{"formula": "HgZnSSe", "sg": "P3m1", "xc": "DFT-LDA", "remark": "doubtful: it includes the strain energy of another functional's geometry", "formation energy from the elements [eV/atom]": -0.47}
{"formula": "Hf2Zr2CN3", "sg": "C2/m", "case": "(2,2) superlattice", "xc": "LDA (VWN)", "DOS within ~0.4 eV of E_F [states/eV per atom]": 0.281}
{"formula": "Na2TaNbO6", "sg": "Pmm2", "case": "(1,1) superlattice", "xc": "r2SCAN meta-GGA", "remark": "doubtful", "harmonic mean of the directional hole effective masses [mₑ]": 1.589}
{"formula": "CeHfO4", "sg": "P4/mmm", "case": "(1,1) superlattice", "xc": "MACE-MPA-0+D3(BJ) (machine-learned potential)", "formation energy from the elements [eV/atom]": -3.66}